crystal & functional & E − E$_{start}$ [eV] \\
\hline
Si: silicon with 1 C, 1 N and 2 H added, and 1 Si removed, in charge state −1, structure 18ffca & PBEsol & -0.35 \\
HfO2: monoclinic HfO2 with 1 O and 3 H added, in charge state −1, structure 9beda6 & PBEsol & -1.65 \\
TiN: the TiN(001) surface with 1 Cl and 2 O added, and 1 N removed, structure d2e683 & PBEsol & 0.23 \\
SiO2: α-quartz with 1 C and 2 H added, in charge state +2, structure 613c51 & PBEsol & -4.54 \\